W(110) (clean surface), surface W atom (bonded to 10 W, and to As of the adsorbate; 0.1 Å above the adsorbate-free surface's top heavy atom) beside intact adsorbed AsH3, θ = 0.88 nm⁻²
functional: r2SCAN on r2SCAN+rVV10 geometries
remark: at best metastable, as a reacted form is lower
Bader charge of W (ground state): 0.06 e
Bader charge of W (with the core hole, counting its charge): -0.56 e

fluorinated monoclinic HfO2(-111) with a surface F density of 18.3 × 10¹⁴ cm⁻², W atom (bonded to 6 F) of intact adsorbed WF6, θ = 0.76 nm⁻²
functional: r2SCAN on r2SCAN+rVV10 geometries
remark: the surface is metastable, as it has a lower form; a bond of the surface opens
Bader charge of W (ground state): 3.43 e